BaAgGa6 (P4/mmm) by r2SCAN meta-GGA -> atomic volume 21.1 Å3/atom
SrMg2UN4 (I-42m) by r2SCAN meta-GGA -> atomic volume 14.5 Å3/atom